Calculated properties

r²SCAN run on PtInAl (Pnma) finished: magnitude of C_Q(Al) = 1.80 MHz, position of the highest-frequency peak in the aluminum NQR spectrum = 0.478 MHz
r²SCAN+U run on K2MnCl6 (Fm-3m) finished: max. atomic-sphere spin moment m_s = 3.16 Bohr magnetons